Simulation summary

At the r²SCAN level, the (101) surface of Ti5SiSb2 (I4/mcm) shows a specific surface energy of 1.66 J m⁻².
At the r²SCAN level, the (0001) surface plane of KNaCu6S4 (potassium sodium copper sulfide) (R-3m) (remark: may be polar) shows a specific surface energy of 0.63 J m⁻².
At the r²SCAN level, the (1 5 1) surface plane of Sc-Rh-Ga compound ScRh3Ga2 (Cmmm) shows a specific surface energy of 1.75 J m⁻².
According to r²SCAN, the (111) surface of LaOs2B2 (Fddd) has a specific surface energy of 1.70 J m⁻².
According to r2SCAN+rVV10, the (111) surface of Ti3Ru3AsP2 (Pnma) has a specific surface energy of 2.31 J m⁻².
According to r²SCAN, the (10-14) surface plane of Co4Cr2O9 (cobalt chromium oxide) (P321) (remark: may be polar) has a specific surface energy of 1.90 J m⁻².
At the r²SCAN level, the (1 0 0) surface plane of Nb-W compound Nb3W (Pmma) shows a specific surface energy of 2.49 J m⁻².
According to r²SCAN, the (31-1) surface of HfZrC (C2/m) has a specific surface energy of 1.88 J m⁻².
According to r2SCAN+rVV10, the (0 1 0) surface plane of Rh2BiAsTe2 (P21) has a specific surface energy of 1.00 J m⁻².
At the r²SCAN level, the (1 0 0) surface plane of WRbSbO6 (Ima2) shows a specific surface energy of 1.13 J m⁻².
At the r²SCAN level, the (1 1 0) surface plane of Ca6CSb2O (Fm-3m) shows a specific surface energy of 0.86 J m⁻².
At the r²SCAN level, the (011) surface of CdAlSiAs3 (C2221) shows a specific surface energy of 0.70 J m⁻².